Computed values

tungsten (Im-3m), ordered Sc-for-W substitution (1 per 16 W sites), neutral W15Sc cell of symmetry Pm-3m, in tension along [100], other stresses relaxed by r²SCAN => strain energy (at 15% tensile strain) 289.8 meV/atom, strain energy (at 17.5% tensile strain) 360.7 meV/atom, strain energy (at 20% tensile strain) 428.2 meV/atom
molybdenum (Im-3m), ordered Nb-for-Mo substitution (1 per 16 Mo sites), neutral Mo15Nb cell of symmetry Pm-3m, in tension along [100], other stresses relaxed by r²SCAN => strain energy (at 1% tensile strain) 1.9 meV/atom, strain energy (at 2.5% tensile strain) 11.7 meV/atom, strain energy (at 5% tensile strain) 44.3 meV/atom, strain energy (at 7.5% tensile strain) 94.5 meV/atom, strain energy (at 10% tensile strain) 157.8 meV/atom, strain energy (at 12.5% tensile strain) 228.2 meV/atom
titanium aluminum nitride (Ti2AlN) (P63/mmc), MAX-phase structure, in tension along [2-1-10], other stresses relaxed by r²SCAN (remark: past the first instability in r2SCAN) => strain energy (at 20% tensile strain) 308.4 meV/atom, strain energy (at 22.5% tensile strain) 371.1 meV/atom, strain energy (at 25% tensile strain) 435.1 meV/atom, strain energy (at 26.2% tensile strain) 466.8 meV/atom
niobium trialuminide (I4/mmm), D022 structure, in shear on (001) along [110], other stresses relaxed by r²SCAN => strain energy (at 1.4% shear strain) 1.1 meV/atom, strain energy (at 3.5% shear strain) 7.0 meV/atom, strain energy (at 7% shear strain) 27.6 meV/atom, strain energy (at 10.5% shear strain) 61.0 meV/atom, strain energy (at 14% shear strain) 106.0 meV/atom, strain energy (at 17.5% shear strain) 160.5 meV/atom
cobalt (P63/mmc), in biaxial tension in (0001), equal strains in the plane, free along its normal by PBEsol => strain energy (at 0.8% biaxial strain) 2.2 meV/atom, strain energy (at 2% biaxial strain) 13.0 meV/atom, strain energy (at 4% biaxial strain) 48.1 meV/atom, strain energy (at 6% biaxial strain) 100.2 meV/atom, strain energy (at 8% biaxial strain) 164.5 meV/atom, strain energy (at 10% biaxial strain) 236.0 meV/atom
pentatitanium trisilicide (P63/mcm), Mn5Si3-type structure, in tension along [2-1-10], other stresses relaxed by r²SCAN (remark: run without spin, though a magnetic state lies lower at the highest stress) => strain energy (at 1% tensile strain) 1.2 meV/atom, strain energy (at 2.5% tensile strain) 7.2 meV/atom, strain energy (at 5% tensile strain) 27.6 meV/atom, strain energy (at 7.5% tensile strain) 59.5 meV/atom, strain energy (at 10% tensile strain) 101.1 meV/atom, strain energy (at 12.5% tensile strain) 150.8 meV/atom
tungsten disulfide (P63/mmc), 2H polytype, in tension along [2-1-10], other stresses relaxed by r2SCAN+rVV10 => strain energy (at 15% tensile strain) 201.1 meV/atom
intermetallic Cu3Sn (Pmmn), D0a structure, axes b < c < a, in tension along [001], other stresses relaxed by r²SCAN => strain energy (at 15% tensile strain) 53.7 meV/atom, strain energy (at 16.2% tensile strain) 60.8 meV/atom, strain energy (at 17.5% tensile strain) 67.9 meV/atom
ruthenium (P63/mmc), ordered Sc-for-Ru substitution (1 per 16 Ru sites), neutral Ru15Sc cell of symmetry P-6m2, in tension along [0001], other stresses relaxed by r²SCAN (remark: run without spin, though a magnetic state lies lower at the highest stress) => strain energy (at 1% tensile strain) 2.0 meV/atom, strain energy (at 2.5% tensile strain) 12.1 meV/atom, strain energy (at 5% tensile strain) 45.3 meV/atom, strain energy (at 7.5% tensile strain) 94.9 meV/atom, strain energy (at 10% tensile strain) 154.9 meV/atom, strain energy (at 12.5% tensile strain) 218.4 meV/atom
copper dialuminide (I4/mcm), C16 structure, in tension along [110], other stresses relaxed by r²SCAN (remark: the structure may change to another form before the highest stress; past the first instability in r2SCAN) => strain energy (at 27.5% tensile strain) 255.2 meV/atom